r²SCAN ΔSCF on r²SCAN+rVV10 geometries predicts that a surface Mo atom (bonded to 10 Mo, and to Co of the adsorbate; 0.1 Å above the adsorbate-free surface's top heavy atom) beside the adsorbed product of the step CoCp(CO)2 → Co(C5H5)(CO)* + CO* on clean Mo(110) surface (coverage 0.89 × 10¹⁴ cm⁻²) (remark: its lab check passed, but had no case like this; the product may have lower forms) has a Mo 3d5/2 binding energy (referenced to the Fermi level, calibrated to one measured line) of 227.91 eV, a Mo 3d5/2 chemical shift referenced to the substrate's own Mo 3d5/2 line of 0.01 eV, an initial-state component of the Mo 3d5/2 binding energy shift with respect to the substrate line of 0.09 eV and a ΔBE_final(Mo 3d5/2) vs. substrate peak of -0.08 eV.